{"formula": "MgAlB4", "sg": "Immm", "xc": "WC", "density of states within about 0.2 eV of the Fermi level [states/eV per atom]": 0.132}
{"formula": "CdClLiSe", "sg": "R3m, no. 160", "case": "in the unit cell of LiMgSeCl", "xc": "DFT (r2SCAN)", "mean distance to the nearest neighbour [Å]": 2.478, "mean distance from the Cd site to its 4 nearest neighbours [Å]": 2.562}
{"formula": "ordered Cd0.75Zn0.25Se0.75Te0.25", "sg": "Cm, no. 8", "xc": "Stillinger-Weber (force field)", "lowest optical phonon at the zone centre (negative if imaginary) [cm⁻¹]": 65.53}
{"formula": "AgS2Sb", "sg": "Pnma, no. 62", "xc": "rVV10", "transverse speed of sound in a polycrystal [km/s]": 1.474, "elastic Debye temperature [K]": 169.7}
{"formula": "Al9Ni2Sr", "sg": "P6/mmm, no. 191", "xc": "MACE-MPA-0 (machine-learned potential)", "volume [Å³/atom]": 17.8}
{"formula": "BaPd3Ga2", "sg": "P6/mmm", "xc": "DFT (r2SCAN)", "volume [Å³/atom]": 19.2}
{"formula": "Mn7Pd", "sg": "Im-3m, no. 229", "xc": "PET-OMat-S (machine-learned potential)", "remark": "without LO-TO splitting", "highest zone-center phonon [cm-1]": 265}
{"formula": "RhV8", "sg": "I4/mmm, no. 139", "case": "under uniaxial strain of +1.2% in the [001] direction", "xc": "DFT (r2SCAN)", "density of states within about 0.2 eV of the Fermi level [states/eV per atom]": 1.096, "energy relative to the unstrained cell [meV/atom]": 0.876, "uniaxial stress, positive in tension [GPa]": 2.469}